First-principles data

[r2SCAN with a full core hole] amorphous InGaZnO4, O atom (of a hydroxyl; neighbours Zn at 1.91 Å (which has 4 O), Ga at 2.13 Å (5 O), In at 2.31 Å (6 O); H at 0.979 Å; 0.98 Å from the defect) at interstitial H (charge +1; as a hydroxyl; nearest metals Zn at 2.2 Å, In at 2.5 Å, In at 2.6 Å, Ga at 2.6 Å and In at 2.7 Å), 1 eV broadening, energy scale calibrated to ZnO's measured peak (remark: such values missed their lab check; a learned potential made the glass): onset of the O K-edge absorption (where the cross-section reaches 0.25 Mb) = 533.86 eV, centroid of the O K-edge absorption (over 528 to 548 eV) = 539.32 eV, peak energy of the O K-edge absorption (the only peak) = 536.5 eV